| formula | space group | theory | span between the two doping limits [eV] |
|---|---|---|---|
| In5SnSb3Te | P1 | derived from HSE06, and from the study of doping limits (r2SCAN, against HSE06's band edges) | 0.30 |
| BaCaTe4 | P4/nbm | derived from HSE06, and from the study of doping limits (r2SCAN+rVV10, against HSE06's band edges) | 1.51 |